| Formula | Symmetry | Case | Theory | Ground-state Bader charge of Cu [e] |
|---|---|---|---|---|
| monoclinic HfO2 | P21/c | Ca on Hf's site next to interstitial Cu, charge +1, atom: Cu with 4 O at 1.82 to 1.85 Å, 1 Ca at 2.56 Å and 1 Hf at 2.59 Å, part of the defect | r²SCAN | 1.15 |